DFT results

When the Mo-Co compound Mo3Co in Cmmm is calculated with revPBE, the electronic density of states near the Fermi level (within about 0.2 eV) is 0.704 states/eV per atom and the mean carrier speed at the Fermi energy is 4.354 10⁵ m/s.
We ran PBEsol+D3 on a 2D form of tin telluride SnTe2 and found that its electronic density of states near the Fermi level (within about 0.2 eV) is 0.484 states/eV per atom.
When Pt3Se4S2 in R3 (+2% biaxial strain in (0001), no Poisson relaxation) is calculated with PBE (remark: doubtful), the electronic density of states near the Fermi level (within about 0.2 eV) is 0.176 states/eV per atom.
When the strontium barium lead sulfide SrBaPb2S6 in I-42m is calculated with r²SCAN (remark: doubtful), the electronic density of states near the Fermi level (within about 0.2 eV) is 0.038 states/eV per atom.
We ran LDA on the iron nickel silicide Fe3Ni3Si2 in Pmmm (under biaxial strain of +1% in the (100) plane) and found that its electronic density of states near the Fermi level (within about 0.2 eV) is 0.730 states/eV per atom, its spin polarisation in the vicinity of the Fermi level is -55.50 % and its largest local magnetic moment (spin contribution) is 2.086 Bohr magnetons.
When LaB2C2 in P4/mbm is calculated with r²SCAN, the electronic density of states near the Fermi level (within about 0.2 eV) is 0.183 states/eV per atom.
We ran PBE on body-centered cubic Tc and found that its electronic density of states near the Fermi level (within about 0.2 eV) is 1.436 states/eV per atom, its mean carrier speed at the Fermi energy is 5.718 10⁵ m/s and its energy relative to fcc is 183.6 meV/atom.
When a sheet of NbMoO4 (+3.6% biaxial strain in its plane) is calculated with LDA (remark: doubtful), the electronic density of states near the Fermi level (within about 0.2 eV) is 0.297 states/eV per atom.